Simulation summary

The (100) face of Ti-Ru-Ni-Al compound Ti2Ru3Ni2Al3 (#12) (11.9 Å thick film) was studied in DFT (r2SCAN), where its density of states within about 0.2 eV of the Fermi level equals 0.597 states/eV per atom. A film, in (010) orientation, of Pt-Pd-Bi compound PtPd4Bi (about 8 Å thick, orientation given in the ordered crystal's axes, with gold in place of the outermost palladium) was studied in rMS-RPBEl, where its density of states within about 0.2 eV of the Fermi level equals 0.591 states/eV per atom. The (100) surface of YRh2B2C (I4/mmm) (9.4 Å film) was studied in HISS+SOC, where its density of states within about 0.2 eV of the Fermi level equals 0.173 states/eV per atom. Within DFT (PBEsol), the (101) face of Nb-V-W compound Nb5VW4 (#123) (6.3 Å thick film) is found to have a density of states within about 0.2 eV of the Fermi level of 1.184 states/eV per atom. The (11-20) surface of Mg2LaZn2Sn2 (R-3m) (11.7 Å film) was studied in DFT (PBEsol) (remark: doubtful), where its density of states within about 0.2 eV of the Fermi level equals 0.406 states/eV per atom. Within DFT-LDA, the Be-Hf compound Be2Hf (#191) is found to have a density of states within about 0.2 eV of the Fermi level of 0.554 states/eV per atom and a mean Fermi velocity of 4.789 10⁵ m/s. Within hybrid DFT (HSE06), the (11-20) face of La-Ir-Al compound LaIrAl2 (#160) (10.9 Å thick film) is found to have a density of states within about 0.2 eV of the Fermi level of 0.394 states/eV per atom. A film, in (001) orientation, of copper vanadium oxide (Cu3V2O8) (thickness of about 12 Å, with substitution of the outermost O by S) was studied in optPBE-vdW, where its density of states within about 0.2 eV of the Fermi level equals 0.354 states/eV per atom, its spin polarisation near the Fermi level equals -71.78 % and its largest spin moment on one atom equals 0.437 μB. Within HISS, the Ti-Ta-Mn compound TiTa4Mn5 (#123) is found to have a density of states within about 0.2 eV of the Fermi level of 0.195 states/eV per atom. Within DFT (PBEsol), the (110) face of yttrium niobium nitride (Y4NbN5) (#79) (15.8 Å thick film) is found to have a density of states within about 0.2 eV of the Fermi level of 0.353 states/eV per atom. the Ni-Au-Zn compound NiAu2Zn2 (#12) was studied in vdW-DF2, where its density of states within about 0.2 eV of the Fermi level equals 0.414 states/eV per atom. A film, in (101) orientation, of manganese cobalt gallium carbide (Mn2Co4Ga2C) (about 8 Å thick, orientation given in the ordered crystal's axes, with rhodium in place of the outermost cobalt) was studied in hybrid DFT (HSE06), where its density of states within about 0.2 eV of the Fermi level equals 0.247 states/eV per atom, its spin polarisation near the Fermi level equals 1.84 % and its largest spin moment on one atom equals 3.627 μB. The (001) face of Sc-W compound ScW (#129) (15.0 Å thick film) was studied in DFT (r2SCAN), where its density of states within about 0.2 eV of the Fermi level equals 0.742 states/eV per atom. Within DFT (PBEsol), the (001) face of Ta-W compound Ta2W (#139) (9.8 Å thick film) is found to have a density of states within about 0.2 eV of the Fermi level of 0.828 states/eV per atom. The (100) face of hafnium cobalt silicide (HfCoSi) (#139) (5.5 Å thick film) was studied in DFT (r2SCAN), where its density of states within about 0.2 eV of the Fermi level equals 0.586 states/eV per atom. Within SG4, the (110) face of Ta-Rh-Al compound TaRh4Al5 (#123) (6.2 Å thick film) is found to have a density of states within about 0.2 eV of the Fermi level of 0.668 states/eV per atom. InBiO2 (R-3m) was studied in DFT (r2SCAN), where its density of states within about 0.2 eV of the Fermi level equals 0.136 states/eV per atom. A film, in (101) orientation, of Sr-Ag compound Sr2Ag (thickness of about 10 Å, with substitution of the outermost Sr by La) was studied in SOGGA, where its density of states within about 0.2 eV of the Fermi level equals 1.204 states/eV per atom. Within hybrid DFT (HSE06), the (110) face of Ba-Au compound Ba3Au (#63) (4.2 Å thick film) (remark: doubtful) is found to have a density of states within about 0.2 eV of the Fermi level of 1.143 states/eV per atom. a NiSiP2(11-20) slab (#156) (6.9 Å thick film) was studied in DFT (PBEsol), where its density of states within about 0.2 eV of the Fermi level equals 0.556 states/eV per atom. the Mg-Er compound MgEr2 (#139) was studied in DFT (r2SCAN), where its density of states within about 0.2 eV of the Fermi level equals 2.663 states/eV per atom, its mean Fermi velocity equals 1.019 10⁵ m/s, its spin polarisation near the Fermi level equals -64.13 % and its largest spin moment on one atom equals 2.983 μB. Within DFT (r2SCAN), a film, in (100) orientation, of Ti-Mo-Al compound Ti2MoAl3 (film thickness ~8 Å, plane indexed on the ordered lattice) is found to have a density of states within about 0.2 eV of the Fermi level of 0.536 states/eV per atom. Within rev-vdW-DF2, the Ba-Ca-Ag compound Ba2Ca3Ag2 (#12) (remark: doubtful: it relaxed to a cell whose proportions differ from the given one's by over 8%) is found to have a density of states within about 0.2 eV of the Fermi level of 0.855 states/eV per atom, a shear modulus (Hill average) of 8.49 GPa, a Young's modulus (Hill average) of 22.29 GPa, a Poisson's ratio (Hill average) of 0.313, a longitudinal speed of sound in a polycrystal of 2.854 km/s and a transverse speed of sound in a polycrystal of 1.490 km/s. zirconium titanium telluride (Zr2TiTe6) (#12) was studied in DFT-LDA, where its density of states within about 0.2 eV of the Fermi level equals 0.375 states/eV per atom.